Ga2NP (P3m1, No. 156), +2.4% strain along the [0001] axis, no transverse cell relaxation by PET-MAD-S 1.6 (machine-learned potential) (remark: without LO-TO splitting) → ω_max(Γ) 550 cm^-1